DFT results

Calculations on TiSi3O8 (Pmmm) with r2SCAN+rVV10 yield an E_f of -2.99 eV per atom.
With PBEsol, we obtain for Cd2MgZn3Te6 (P1) (remark: doubtful) a total (electronic + ionic) dielectric constant of 11.0.
With PBEsol, we obtain for Gd3NiAg2 (P4/mmm) a crystallographic density Dx of 9.442 g/cm³, an average nearest-neighbor distance of 3.022 Å, a lattice parameter a of 3.478 Å, a c-axis length of 10.85 Å and a Gd-site bond distance averaged over the first neighbor shell of 3.228 Å.
With PBEsol, we obtain for MgCdBe4Te6 (P3m1) an atomic volume of 25.6 Å³/atom.
Calculations on chalcopyrite CuGaTe2 (I-42d) (+1.5% strain applied along the [110] axis) with PBEsol yield an elastic strain energy of 1.345 meV per atom and an applied uniaxial stress (σ > 0 for tension) of 1.068 GPa.
With PBEsol, we obtain for W2IrRh (Cmmm) a DOS near EF (about ±0.2 eV) of 0.481 states/eV per atom, a Hill shear modulus of 190.1 GPa, an E_VRH of 481.4 GPa, an unscreened plasma energy averaged over polarisation directions of 7.194 eV, a directionally averaged resistivity–mean free path product of 7.868 10⁻¹⁶ Ω m² and an isotropic Poisson ratio (VRH) of 0.267.
With HSE06, we obtain for LaIrAs (I41md) (-1% (100) biaxial strain) a calculated E_gap of 0.00 eV. Experiment gives unstrained LaIrAs (I41md) a band gap of 0 eV (a metal, no gap).
Calculations on CaRuO4 (I41/a) (+1% biaxial strain in (001), no Poisson relaxation) with r2SCAN0 yield a calculated E_gap of 3.26 eV.